Computed values

HSE06 hybrid DFT predicts that the complex formed by a substitutional sulfur impurity at the oxygen site and a substitutional sulfur impurity at the oxygen site in ZnO (charge +1, spin 1/2, about Cs symmetry, nucleus: S with 4 Zn at 2.27 to 2.34 Å, part of the defect and with the most spin, mean of 2 alike) (remark: this charge is never the stable one) has a ³³S nuclear quadrupole coupling constant of -20.8 MHz, an EFG asymmetry parameter η of 0.18, a Voronoi spin population of the atom of 0.349 electrons, a spin-up minus spin-down s occupation in the atom's PAW sphere of 0.011 electrons, a p-orbital spin population in the atom's PAW sphere of 0.238 electrons and an integrated d spin density inside the atomic PAW sphere of 0.001 electrons.
DD-PBE0 on HSE06 geometries gives the complex formed by a substitutional sulfur impurity at the oxygen site and a substitutional gallium impurity at the silicon site in alpha-quartz SiO2 (space group P3221) (charge +2, spin 1/2, about C1 symmetry, nucleus: S with 1 O at 1.58 Å and 1 Si at 2.35 Å, part of the defect and with the most spin) (remark: the sign means little, as η is near 1) a ³³S nuclear quadrupole coupling constant of -35.6 MHz.